First-principles data

optB86b-vdW run on bilayer of ZrSSe (S-Zr-Se from the bottom) on GaSe midway between AbbA BcA and AbbA CaB stacking, site order bottom to top, uppercase = anion, coherently strained layers (remark: not checked against measurements; sensitive to the choice of valence shells) finished: interlayer sliding energy relative to the AbbA BcA registry = 20.07 meV per unit cell, perpendicular distance between facing atomic planes of neighbouring layers = 3.203 Å
LDA on r2SCAN+rVV10 geometries run on Pca2_1 ZrO2 (101) slab in vacuum (8 cation layers), P along [001], double-sided H2O adsorption (4 per face) with 1 H⁺ removed at P+ and re-adsorbed at P−, all per 37 Å² cell (remark: not checked against measurements; some molecules are loosely bound and turn easily; sensitive to the arrangement of H) finished: vacuum level offset ΔE_vac (positive polar face minus negative polar face) = 1.09 eV
HSE06 hybrid DFT run on m-HfO2, Y-for-Hf substitution next to a F-for-O substitution, charge +1, spin 1/2, on the O site with 3 Hf at a mean 2.08 Å, about C1 symmetry, nucleus: Y with 6 O at 2.15 to 2.40 Å and 1 F at 2.23 Å, part of the defect, 2.4 Å from the atom with the most spin (remark: the isotropic part lacks core polarization) finished: ⁸⁹Y isotropic hyperfine coupling constant = 1.05 MHz, Y-89 axial HFCC b (A∥ = a_iso + 2b) = -1.06 MHz
DD-PBE0 on HSE06 geometries run on AlN, Sc-for-Al substitution next to a Be-for-Al substitution, charge 0, spin 1/2, about C1 symmetry, nucleus: Sc with 4 N at 2.04 to 2.08 Å, part of the defect, 3.78 Å from the atom with the most spin finished: net unpaired spin inside the atomic Voronoi polyhedron = -0.001 electrons